| formula | case | theory | remark | binding energy Eb of the hafnium 4f7/2 level with respect to the vacuum level of the surface without adsorbates (calibrated to one measured line) [eV] |
|---|---|---|---|---|
| hydroxylated monoclinic HfO2(-111), with 2.3 terminal OH and 2.3 bridging OH per nm² | surface Hf atom (bonded to 6 O, and to N of the adsorbate; 1.8 Å below the adsorbate-free surface's top heavy atom) beside intact adsorbed SiH3(NMe2), coverage 0.76 per nm² | PBEsol ΔSCF on r²SCAN+rVV10 geometries | its lab check passed, but had no case like this; its calibration, in a metal, may not carry over; less sure for a transition metal in a compound | 21.07 |